Simulation summary

a free-standing ZrO₂ slab (parent phase: monoclinic P21/c, orientation: (1̄11), cation layers: 6) (with 2 H2O taken up on each face, doped with 2 N for O and 1 O vacancy per 44 Å² cell, dopants in the second cation layer) was studied in one-shot HSE06 on r2SCAN+rVV10 orbitals and geometries (remark: the same calculation in r2SCAN+rVV10 missed its lab check), where its segregation energy relative to the middle of the film (negative if favorable) equals -0.013 eV per N.